Q: What does r2SCAN+rVV10 give for Ag3NaO2 (Ibam)?
A: The theoretical density is 6.75 g/cc, the energy above the lowest-energy combination of other phases is -20 meV per atom and the E_coh is 3.29 eV per atom.